Ni₂CoMn [No. 123] by LDA (remark: doubtful: it includes the strain energy of another functional's geometry) => energy of formation 0.0 eV per atom